Calculated properties

With r2SCAN+D3, we obtain for TaTiSr$_{2}$O$_{6}$ in I4/m, No. 87 a magnetic moment of 0.00 μ_B/atom.

Calculations on K$_{2}$SiS$_{4}$ in C2/c, No. 15 with DFT (r2SCAN) yield a magnetic moment of 0.00 μ_B/atom.

With DFT (r2SCAN), we obtain for AlAsO$_{4}$ in Cmcm, No. 63 a magnetic moment of 0.00 μ_B/atom.

With r2SCAN+rVV10, we obtain for HfSrSe$_{3}$ in P6$_{3}$/mmc, No. 194 a magnetic moment of 0.00 μ_B/atom.

Calculations on CuBiTeSe in R3m, No. 160 with DFT (r2SCAN) yield a magnetic moment of 0.00 μ_B/atom.

With r2SCAN+rVV10, we obtain for Al$_{2}$BeSe$_{4}$ in P-42m, No. 111 a magnetic moment of 0.00 μ_B/atom.

Calculations on Sc3CuAl7Ge in Pmmm with DFT (r2SCAN) yield a magnetic moment of 0.00 μ_B/atom.

With r2SCANh, we obtain for rhombohedral LuSb3O6 in R-3 a magnetic moment of 0.00 μ_B/atom.